Simulation summary

[DFT (r2SCAN)] CuCd2GaS4 [Cm] (remark: without LO-TO splitting): ω_max(Γ) = 341 cm⁻¹
[r²SCAN+U] NiRhF4 [P-1, #2] (remark: without LO-TO splitting): ω_max(Γ) = 601 cm⁻¹
[r²SCAN+U+rVV10] KMgMnCl6 [C2/c, #15] (remark: without LO-TO splitting): ω_max(Γ) = 375 cm⁻¹
[DFT (r2SCAN)] BeP2N4 [R-3] (remark: without LO-TO splitting): ω_max(Γ) = 1190 cm⁻¹
[DFT (r2SCAN)] Ca2Al2Sn2O9 [Pbcn] (remark: without LO-TO splitting): ω_max(Γ) = 894 cm⁻¹
[DFT (r2SCAN)] BaSrBi2O6 [P21] (remark: without LO-TO splitting): ω_max(Γ) = 571 cm⁻¹
[DFT (r2SCAN)] Pr3Si2S8I [C2/c, #15] (remark: without LO-TO splitting): ω_max(Γ) = 571 cm⁻¹
[r²SCAN+U] Sr3MnNb2O9 [P-3m1, #164] (remark: has imaginary modes; without LO-TO splitting): ω_max(Γ) = 843 cm⁻¹